First-principles data

ωB97X-D3(BJ) run on gas-phase ligand-exchange reaction TiHI₃ + AlH₃ → TiH₂I₂ + AlH₂I finished: reacting Ti-I bond length in reactant 1 = 2.49 angstrom, MBO of the reacting Ti–I bond in reactant 1 = 1.28, q_Hirshfeld(Ti) in the first reactant = 0.24 e, r(Al-H) for the reacting bond of reactant 2 = 1.59 angstrom, MBO of the reacting Al–H bond in reactant 2 = 0.95, net atomic charge of Al in the second reactant from Hirshfeld analysis = 0.49 e